Simulation summary

formula & method & remark & result \\
\hline
reaction in which CF(OH) inserts into the bond between H$_3$Si and NH$_2$ & r2SCAN (Psi4) & - & binding energy of the complex -51.30 kJ/mol; insertion barrier 27.15 kJ/mol; reaction energy -137.78 kJ/mol \\
gallium dopant replacing germanium at site 3 of atomic plane 5 (coordinated by 3 Ge and 1 Si) at the interface between Si$_{0.5}$Ge$_{0.5}$ and amorphous Ti$_{0.50}$(Si,Ge)0.50, sample 9 & PET-MAD (a learned potential, unrelaxed) & - & segregation energy from the bulk -0.014 eV \\
S substituting for Si in the film (site 1, 2 Ti and 3 Si neighbors) of the amorphous Ti$_{0.50}$Si$_{0.50}$/Si contact (wide sample 3) & r2SCAN (VASP, unrelaxed) & - & segregation energy from the bulk -1.67 eV; shift of the electron barrier -0.0695 eV \\
Se_Si at the a-Ti$_{0.50}$(Si,Ge)0.50/Si$_{0.5}$Ge$_{0.5}$ contact (sample 13, plane 4, site 2, neighbours: 2 Ge, 2 Si) & DFT (r2SCAN) & - & volume added by the dopant 7.63 Å³; energy left once the dopant is taken out 0.00056 eV; volume change left once the dopant is taken out, in size 0.16 Å³ \\
oxygen on W(110), after 50 L of O2 at 350 K & kinetic Monte Carlo on r2SCAN (our DFT code) & - & oxygen coverage 0.57 ML \\
Al for Si in plane 2 (site 1, with 2 Ti and 4 Si as neighbours) at a contact of amorphous Ti0.50Si0.50 on Si, sample 9 & PET-MAD (a learned potential, unrelaxed) & - & segregation energy from the bulk -0.548 eV \\
Ar atom moving along O-Si⁴⁺-O around site no. 5 (Si-O-Si bridges of 124° and 117°) at the interface between Si(111) and SiO$_2$ in structural model A under a strain of -2.4% & PET-MAD (a learned potential) & - & formation energy relative to the atom in crystalline Si -5.54 eV; energy change in the hop -0.977 eV \\
O$_2$ interacting with the -1.8%-strained Ir(111) slab carrying 3/4 ML of chemisorbed oxygen & BEEF-vdW (VASP, free layers: 2, layers: 4) & - & O2 dissociation barrier 1.3 eV; O2 dissociative adsorption energy 0.594 eV; work function before O2 arrives 6.62 eV \\
a Σ9(114) grain boundary in Cu with O in hole 1 & PET-MAD (a learned potential) & - & segregation energy per defect -0.628 eV; boundary energy 0.313 J/m²; excess volume 0.480 Å \\
Σ17(410) Cu GB with C_i at site 3 and S_Cu at the tight site & PET-MAD (a learned potential) & - & segregation energy per defect -0.622 eV; boundary energy 0.199 J/m²; excess volume 0.954 Å \\
oxygen on a monolayer of V on Tc on V(110) at -3% strain & PET-MAD (a learned potential) & - & O adsorption energy at 1/4 ML -6.11 eV; O adsorption energy from 1/4 to 1/2 ML -5.42 eV; O adsorption energy from 1/2 to 1 ML -4.48 eV; upright O vibration at 1/4 ML 519 cm⁻¹ \\
Al substituting for Ge in plane 1 at the interface of amorphous Ti$_{0.33}$(Si,Ge)0.67 on Si$_{0.5}$Ge$_{0.5}$ (site 3, with 2 Ti, 1 Ge and 2 Si neighbors, sample 3) & a tunnelling model on r2SCAN (our DFT code, unrelaxed) & - & log10 of the contact resistivity in Ω cm² -9.22 \\
As replacing Ge on the amorphous side of the Ti$_{0.50}$(Si,Ge)0.50/Si$_{0.5}$Ge$_{0.5}$ contact (site 24 of wide sample 6, 7-fold Ti coordination) & a tunnelling model on r2SCAN (VASP, relaxed) & - & log10 of the contact resistivity in Ω cm² -8.86 \\
Σ3(112) twin boundary in Mo with O occupying interstitial position 3 & LDA (SIESTA, unrelaxed, basis: double-ζ polarised) & - & specific resistance 0.9075 fΩ m² \\
the insertion of SiH(SiH3) into H3C-SiH3 & CCSD(T) (PySCF, jul-cc-pV(D+d)Z) & - & insertion barrier 59.13 kJ/mol; reaction energy -210.37 kJ/mol; singlet-triplet gap of the attacker 54.44 kJ/mol \\
C for Si in the film (site 7, with 7 Ti, 2 Ge and 1 Si as neighbours) at a contact of amorphous Ti0.50(Si,Ge)0.50 on Si0.5Ge0.5, wide sample 3 & a tunnelling model on r2SCAN (VASP, relaxed) & - & log10 of the contact resistivity in Ω cm² -8.96 \\
O on Ta(110) under -3% strain & the mean of r2SCAN and BEEF-vdW & - & O adsorption energy at 1/4 ML -4.84 eV; change in work function at 1/4 ML -0.32 eV; energy of swapping the top two layers under oxygen 0.00 eV/atom \\
boron migrating across site 32 along the Si²⁺-N-Ge bridge in +7.5%-strained Si(001)/SiO$_2$ interface model B (bridging O replaced by N and Si⁴⁺ by Ge, Si-O-Si angle of 168°) & PET-MAD (a learned potential) & - & energy change in the hop -0.366 eV; migration barrier 2.34 eV \\
P hop via Si(0)-Si(3+)-S (S replacing O, Si(110)/SiO$_2$ interface, model A, entry no. 43, r(Si-Si) = 2.37 Å, θ(Si-O-Si) = 145°) at strain ε = +6.3% & PET-MAD (a learned potential) & - & energy change in the hop 0.674 eV; migration barrier 1.20 eV \\
In for Si in plane 3 (site 4, with 4 Si as neighbours) at a contact of amorphous Ni0.50Si0.50 on Si, sample 3 & r2SCAN (VASP, relaxed, spin orbit: False) & - & segregation energy from the bulk -0.45 eV; shift of the electron barrier 0.313 eV; volume added by the dopant 6.08 Å³ \\
O hopping along O-Si⁴⁺-O in amorphous SiO2, model C (around 38: Si-O-Si 127° and 138°) & PET-MAD (a learned potential) & - & energy change in the hop 0.326 eV; migration barrier 1.35 eV \\
atomic oxygen on a Ni monolayer on Zn/Ni(111) at a strain of +2% & r2SCAN (our DFT code) & may be unconverged & change in work function at 1/4 ML 0.52 eV \\
Σ11(113) grain boundary in iridium with phosphorus replacing the host atom at the most spacious site & PET-MAD (a learned potential) & - & segregation energy per defect -0.941 eV; boundary energy -0.771 J/m²; excess volume 1.28 Å \\
substitutional S dopant on the Si site with 7 Ti and 2 Si neighbours (site 11) in an amorphous Ti$_{0.50}$(Si,Ge)0.50 contact layer on Si$_{0.5}$Ge$_{0.5}$ (sample 7) & PET-MAD (a learned potential, unrelaxed) & - & segregation energy from the bulk -1.64 eV \\